DFT results

When a polycrystalline fluorite NiSi2 interconnect line with no liner (AR = 2 (depth/width), T = 295 K, fully diffuse walls (p = 0), grain size equal to line width) is calculated with r²SCAN + a Boltzmann-Landauer line model (remark: not checked against measurements; some of the line model's inputs missed their lab checks), the resistivity from phonon scattering is 11.4 μΩ cm, the resistivity added by wall scattering (10 nm wide trench) is 10.8 μΩ cm and the resistivity added by wall scattering (20 nm wide trench) is 5.28 μΩ cm.
When a polycrystalline CsCl-type NiAl interconnect line with no liner (AR = 2 (depth/width), T = 295 K, fully diffuse walls (p = 0), grain size equal to line width) is calculated with r²SCAN + a Boltzmann-Landauer line model (remark: not checked against measurements; some of the line model's inputs missed their lab checks), the resistivity from phonon scattering is 5.29 μΩ cm, the resistivity added by wall scattering (10 nm wide trench) is 6.16 μΩ cm and the resistivity added by wall scattering (20 nm wide trench) is 3.16 μΩ cm.
We ran r²SCAN + a Boltzmann-Landauer line model on a polycrystalline bcc W interconnect line with no liner (trench twice as deep as wide, 295 K, diffuse walls, grains as long as the conductor is wide) (remark: not checked against measurements; some of the line model's inputs missed their lab checks) and found that its resistivity from phonon scattering is 4.92 μΩ cm, its resistivity added by wall scattering (10 nm wide trench) is 6.45 μΩ cm, its resistivity added by wall scattering (20 nm wide trench) is 3.17 μΩ cm, its resistivity added by grain-boundary scattering (10 nm wide trench) is 15.3 μΩ cm and its resistivity added by grain-boundary scattering (20 nm wide trench) is 7.64 μΩ cm.
We ran r²SCAN + a Boltzmann-Landauer line model on a polycrystalline CsCl-type IrAl interconnect line with no liner (trench twice as deep as wide, 295 K, diffuse walls, grains as long as the conductor is wide) (remark: not checked against measurements; some of the line model's inputs missed their lab checks; the functionals differ widely on the bulk resistivity) and found that its resistivity from phonon scattering is 3.15 μΩ cm, its resistivity added by wall scattering (10 nm wide trench) is 20.4 μΩ cm and its resistivity added by wall scattering (20 nm wide trench) is 11.2 μΩ cm.